MgPt3Ga3 (R-3) / DFT (PBEsol) / volume 16.1 Å³ per atom
MgV2O4 (I41/amd), Cr substituting for V, 1 in 8 / HSE06 hybrid DFT / net spin moment of the cell 1 μB / largest spin moment on one atom 2.600 μB
Br2TaTe2 (110) surface (C2/m, No. 12), 11.1 Å thick / HISS / computed band gap 0.00 eV
Pt2Te3 (R-3c), neutral Te interstitial, 30-atom cell / HSE06 hybrid DFT / density of states within about 0.4 eV of the Fermi level 0.434 states/eV per atom
AgCuSc4 (110) surface (P4/mmm, No. 123), 6.9 Å thick / r²SCAN+D3(BJ) / density of states within about 0.2 eV of the Fermi level 1.141 states/eV per atom / spin polarisation near the Fermi level 5.61 % / largest spin moment on one atom 0.284 μB
AgAsCuO4 (I-4, No. 82) / HSE06 hybrid DFT (remark: doubtful: it relaxed to a cell whose proportions differ from the given one's by over 8%) / largest spin moment on one atom 0.789 μB
NiAs-type ScTe (11-20) surface, 10.1 Å thick / r2SCAN meta-GGA / density of states within about 0.2 eV of the Fermi level 0.757 states/eV per atom
ordered Cd0.125Zn0.875S0.75Se0.25 (Cm, No. 8), As_S defect (site 1 of 6), 1 out of 12 / r²SCAN+D4 (remark: doubtful) / net spin moment of the cell 0.333 μB / largest spin moment on one atom 0.109 μB
CoMoTa2 (110) surface (P4/mmm, No. 123), 4.5 Å thick / r2SCAN meta-GGA / density of states within about 0.2 eV of the Fermi level 0.908 states/eV per atom
BaMn2Sn2 (I4/mmm, No. 139), V_Sn⁰ defect, simulation box of 25 atoms / DFT (PBEsol) / density of states within about 0.4 eV of the Fermi level 0.639 states/eV per atom / net spin moment of the cell 0.031 μB / largest spin moment on one atom 3.555 μB / spin polarisation near the Fermi level -4.81 %
ZnSnAsSb (Cc), Hg substituting for Zn, 1 in 8 / MS-PBEl (remark: doubtful: it includes the strain energy of another functional's geometry) / substitution energy 0.38 eV
MgMn2O8 (P-3m1), sheet, 3 layers / HSEsol / computed band gap 2.87 eV
CdO (Fm-3m), Ge substituting for Cd, 1 in 16 / DFT (PBEsol) / density of states within about 0.4 eV of the Fermi level 0.064 states/eV per atom
AsHfOs (P31m, No. 157), V_Os⁰ defect, simulation box of 27 atoms / DFT (PBEsol) / density of states within about 0.4 eV of the Fermi level 0.426 states/eV per atom
SnSi4Ge5 (R3m) / WC / density of states within about 0.4 eV of the Fermi level 0.089 states/eV per atom
Nb2O7Sr3 (I4/mmm, No. 139), vanadium replacing Nb, 1 out of 4 / DFT (PBEsol) (remark: doubtful) / substitution energy -0.15 eV